Ga4SrCsH4 in P2/m, monoclinic was studied in DFT (PBEsol), where its mean distance from the Sr site to its 6 nearest neighbours equals 2.483 Å.